First-principles data

With GGA-PBEsol, we obtain for a (101) film of RbInTe₂ (about 8 Å thick, with K for the outermost Rb) a calculated VBM–CBM gap of 1.4 eV. Calculations on Pb4SeSTe2 (P4/mmm) with GGA-PBEsol yield a calculated VBM–CBM gap of 0.0 eV. With PBE+D3(BJ), we obtain for Tl2O (R-3m) a calculated VBM–CBM gap of 0.4 eV. Calculations on a sheet of GeTiO3 (R-3) (2 layers) with HSE yield a calculated VBM–CBM gap of 2.4 eV. Calculations on MnFeAl2F10 (C2/m) with r²SCAN+rVV10 yield a calculated VBM–CBM gap of 1.5 eV. Calculations on PbMg5S2Se4 (Cm) with GLLB-SC yield a calculated VBM–CBM gap of 2.9 eV. Calculations on the (0001) surface of alpha-Li₃Sb (16.7 Å film) with PBE0@PBE yield a calculated VBM–CBM gap of 1.9 eV. As measured, Li3Sb (hexagonal, P63/mmc) has a band gap of 1.0 eV (n-type photocathode). Calculations on the (110) surface of rutile TiO2 (P42/mnm) (9.7 Å film) with GGA-PBEsol yield a calculated VBM–CBM gap of 1.4 eV. In experiments on bulk TiO2 (rutile, P42/mnm), the band gap is 3.0 eV (bulk).